First-principles data

| Formula | Space group | Case | Method | Surface energy [J/m²] |
|---|---|---|---|---|
| MgRhP | P213 | (111) face | DFT-r2SCAN | 0.8 |